α-aluminum trifluoride (R-3c), Zr substitutional on Al; DD-RSH-CAM (remark: this method missed its lab check on levels); full width at half maximum of the emission band at 300 K for hole capture at charge 0 0.88 eV